Simulation summary

monoclinic Hg2MnTe3 (space group No. 8) / optB86b-vdW+U / magnetization M: 0.00 Bohr magnetons per atom
orthorhombic AlGa2In2Sb5 (space group No. 44) / SevenNet-l3i5 (machine-learned potential) / shear modulus (VRH average): 15.64 GPa / E_Hill: 40.67 GPa / polycrystalline Poisson's ratio ν (Hill average): 0.300 / Vickers hardness predicted by an empirical model: 2.362 GPa / longitudinal wave speed c_L in a polycrystal: 3.262 km s⁻¹ / transverse wave speed c_T in a polycrystalline solid: 1.743 km s⁻¹
tetragonal Sc2SnTe4 (space group No. 119) / LDA / calculated E_g^dir: 0.334 eV
hexagonal SnWS4 (space group No. 187), ε_biax = +2.4% in the (0001) plane / PBE+D3(BJ) / elastic strain energy: 16.27 meV/atom / half-trace of the in-plane stress tensor (compression negative): 5.424 GPa
Cd2SSe (space group I212121), +2% biaxial strain in the (001) plane / GGA-PBEsol / cell volume per atom: 26.7 Å^3/atom
Cs2Au2Br5I (space group Fmm2) / GGA-PBEsol / effective mass of electrons: 0.22 m_0
Ta3NbS10 (space group P4mm) / GGA-PBE / average DOS within approximately ±0.4 eV of the Fermi level: 0.443 states/eV per atom
CdMg4Se5 (space group I-4m2) / PET-MAD-S 1.6 (machine-learned potential) / ΔH_f: -1.33 eV per atom